Calculated properties

When layered perovskite NaYTiO4 in Pbcm, no. 57 is calculated with r²SCAN, the electron effective mass m_e* along the c direction is 0.61 m0 and the electron effective mass along [010] is 0.65 m0.

We ran HSE06 on the actinium manganese plutonium nitride Ac3Mn2PuN6 in C2/m, no. 12 and found that its calculated smallest valence-to-conduction band separation at the same k-point is 0.76 eV.

We ran r2SCAN+rVV10 on Ba2BiSbTe5 in Cmc21, no. 36 and found that its tellurium 5p density of states at the Fermi energy per eV per tellurium atom is 0.058.

When Ba3CaSn2 in Ibam is calculated with r²SCAN, the distance to the convex hull is 58 meV atom⁻¹, the cohesive energy is 3.19 eV atom⁻¹, the crystal density is 4.44 g/cm3 and the ΔE_f with SOC is -0.741 eV atom⁻¹.

We ran r2SCAN+rVV10 on InSb2Se4Br in C2/m and found that its per-atom electron population of the occupied Se(4p) states is 4.4, its centre of gravity of the occupied Se 4p states with respect to the top of the valence band is -2.36 eV, its per-atom electron population of the occupied Br(4p) states is 5.4 and its centre of gravity of the occupied Br 4p states with respect to the top of the valence band is -2.46 eV.

When the praseodymium copper oxide Pr4CuO7 in C2/m, no. 12 is calculated with HSE06 (remark: 4f levels left out), the calculated E_gap is 3.3 eV.

We ran r2SCAN+rVV10 on C5H5BBrNO2 in P21/c, no. 14 and found that its m_e* is 2.50 m0.

When Si in P2221 is calculated with r²SCAN, the B/G ratio is 1.51, the longitudinal wave speed c_L is 8.68 km/s, the transverse wave speed c_T is 5.14 km/s, the average sound velocity is 5.70 km/s, the θ_D is 617 K and the minimum phonon thermal conductivity is 1.4 W m⁻¹ K⁻¹. Experiment gives Si (Fd-3m) a longitudinal speed of sound of 8600 m/s, or 8.6 km/s and a transverse speed of sound of 5.34 km/s. Experiment gives Si (diamond, Fd-3m) a Debye temperature of 647 K (0 K).